{"formula": "Si5CGe4", "sg": "I-4m2", "case": "+1.2% shear strain between [110] and [001]", "xc": "DFT (r2SCAN)", "mean distance to the nearest neighbour [Å]": 2.274, "shortest distance from Si to its first shell of neighbours [Å]": 2.101, "longest distance from Si to its first shell of neighbours [Å]": 2.361}
{"formula": "MgZn3S4", "sg": "P-43m", "case": "-4.5% biaxial strain in the (001) plane, other dimensions held", "xc": "DFT (r2SCAN)", "mean distance to the nearest neighbour [Å]": 2.282, "shortest distance from S to its first shell of neighbours [Å]": 2.273, "longest distance from S to its first shell of neighbours [Å]": 2.345}
{"formula": "Al2 S1 Se2", "sg": "Cm, monoclinic", "case": "at the lattice parameters of Ga₂SSe₂", "xc": "DFT (r2SCAN)", "mean distance to the nearest neighbour [Å]": 2.327, "mean distance from the Al site to its 4 nearest neighbours [Å]": 2.355}
{"formula": "Hg2SSe", "sg": "Pmn21", "case": "on the lattice of Cd2SSe", "xc": "DFT (r2SCAN)", "mean distance to the nearest neighbour [Å]": 2.569, "mean distance from the Hg site to its 4 nearest neighbours [Å]": 2.601}
{"formula": "CaIn₂S₄ (calcium indium sulfide)", "sg": "Cccm, orthorhombic", "case": "at the lattice parameters of CaGa₂S₄", "xc": "DFT (r2SCAN)", "mean distance to the nearest neighbour [Å]": 2.466, "mean distance from the In site to its 4 nearest neighbours [Å]": 2.453}
{"formula": "WMo3", "sg": "Immm", "case": "on the lattice of TiMo3", "xc": "DFT (r2SCAN)", "mean distance to the nearest neighbour [Å]": 2.718, "mean distance from the W site to its 14 nearest neighbours [Å]": 2.908}
{"formula": "Mg3 S2 Se1 Te3 Zn3", "sg": "Cm, monoclinic", "case": "uniaxial strain ∥ [010]: +2%, transverse dimensions constant", "xc": "DFT (r2SCAN)", "mean distance to the nearest neighbour [Å]": 2.512, "shortest distance from Mg to its first shell of neighbours [Å]": 2.510, "longest distance from Mg to its first shell of neighbours [Å]": 2.804}
{"formula": "IrCoNi2Si2", "sg": "P4mm", "case": "on the lattice of IrPdNi2Si2", "xc": "DFT (r2SCAN)", "mean distance to the nearest neighbour [Å]": 2.331, "mean distance from the Co site to its 13 nearest neighbours [Å]": 2.733}
{"formula": "B1 Hf3 N2", "sg": "Immm, orthorhombic", "case": "(001) plane strained biaxially by -2.25%, remaining dimensions unchanged", "xc": "DFT (r2SCAN)", "mean distance to the nearest neighbour [Å]": 2.251, "shortest distance from B to its first shell of neighbours [Å]": 2.251, "longest distance from B to its first shell of neighbours [Å]": 2.301}
{"formula": "Hf2 Te6 Ti1", "sg": "P3̄m1, trigonal", "case": "(0001) plane strained biaxially by +2%, remaining dimensions unchanged", "xc": "r²SCAN+D3(BJ)", "mean distance to the nearest neighbour [Å]": 2.860, "shortest distance from Te to its first shell of neighbours [Å]": 2.810, "longest distance from Te to its first shell of neighbours [Å]": 2.886}
{"formula": "MgN₆ (magnesium diazide)", "sg": "Fddd, orthorhombic", "xc": "DFT (r2SCAN)", "mean distance to the nearest neighbour [Å]": 1.287, "mean distance from the Mg site to its 8 nearest neighbours [Å]": 2.532}
{"formula": "Sc6Sn2C", "sg": "Fm-3m", "case": "on the lattice of Sc6Sn2O", "xc": "DFT (r2SCAN)", "mean distance to the nearest neighbour [Å]": 2.424, "mean distance from the C site to its 6 nearest neighbours [Å]": 2.211}
{"formula": "Ga2 Mg1 Nb1", "sg": "P4/mmm, tetragonal", "case": "at the lattice parameters of MgZrGa₂", "xc": "DFT (r2SCAN)", "mean distance to the nearest neighbour [Å]": 2.907, "mean distance from the Nb site to its 12 nearest neighbours [Å]": 2.932}
{"formula": "C1 Hf1 N2 Nb2", "sg": "Immm, orthorhombic", "case": "at the lattice parameters of HfZr₂CN₂", "xc": "DFT (r2SCAN)", "mean distance to the nearest neighbour [Å]": 2.242, "mean distance from the Nb site to its 6 nearest neighbours [Å]": 2.312}
{"formula": "Ga2 In1 N5 Sc2", "sg": "I4mm, tetragonal", "case": "at the lattice parameters of Sc₂InAl₂N₅", "xc": "hybrid DFT (HSE06)", "mean distance to the nearest neighbour [Å]": 2.122, "mean distance from the Ga site to its 6 nearest neighbours [Å]": 2.171}
{"formula": "AlBP2", "sg": "Pmn21", "case": "+2.25% uniaxial strain along [100], other dimensions held", "xc": "DFT (r2SCAN)", "mean distance to the nearest neighbour [Å]": 2.082, "shortest distance from B to its first shell of neighbours [Å]": 1.979, "longest distance from B to its first shell of neighbours [Å]": 2.116}
{"formula": "VCl₂ (vanadous chloride)", "sg": "C2/m, monoclinic", "case": "sheared by +3% between the [010] and [001] axes", "xc": "r²SCAN+D3(BJ)", "mean distance to the nearest neighbour [Å]": 2.472, "shortest distance from Cl to its first shell of neighbours [Å]": 2.472, "longest distance from Cl to its first shell of neighbours [Å]": 2.480}
{"formula": "NaAl2S3I", "sg": "Cm", "case": "on the lattice of AgAl2S3I", "xc": "DFT (r2SCAN)", "mean distance to the nearest neighbour [Å]": 2.326, "mean distance from the Na site to its 4 nearest neighbours [Å]": 2.694}
{"formula": "Ag1 In2 Li1 Te4", "sg": "I4̄, tetragonal", "case": "at the lattice parameters of LiAgGa₂Te₄", "xc": "DFT (r2SCAN)", "mean distance to the nearest neighbour [Å]": 2.654, "mean distance from the In site to its 4 nearest neighbours [Å]": 2.748}
{"formula": "PbSi2CGe2", "sg": "P3m1", "case": "+3% biaxial strain in the (11-20) plane, other dimensions held", "xc": "DFT (r2SCAN)", "mean distance to the nearest neighbour [Å]": 2.236, "shortest distance from C to its first shell of neighbours [Å]": 1.888, "longest distance from C to its first shell of neighbours [Å]": 1.888}
{"formula": "Ag2 P1 Rb1 S4", "sg": "I4̄2m, tetragonal", "case": "at the lattice parameters of Na₂RbPS₄", "xc": "DFT (r2SCAN)", "mean distance to the nearest neighbour [Å]": 2.422, "mean distance from the Ag site to its 4 nearest neighbours [Å]": 2.764}
{"formula": "Br2 Ca3 I1 P1", "sg": "P4/mmm, tetragonal", "case": "at the lattice parameters of Ca₃AsIBr₂", "xc": "DFT (r2SCAN)", "mean distance to the nearest neighbour [Å]": 2.959, "mean distance from the P site to its 6 nearest neighbours [Å]": 3.016}
{"formula": "Au4 La1 Zn1", "sg": "F4̄3m, cubic", "case": "at the lattice parameters of LaPt₄Zn", "xc": "DFT (r2SCAN)", "mean distance to the nearest neighbour [Å]": 2.836, "mean distance from the Au site to its 6 nearest neighbours [Å]": 2.692}
{"formula": "Na1 Se2 Y1", "sg": "P3̄m1, trigonal", "case": "at the lattice parameters of NaInSe₂", "xc": "DFT (r2SCAN)", "mean distance to the nearest neighbour [Å]": 2.865, "mean distance from the Y site to its 6 nearest neighbours [Å]": 2.834}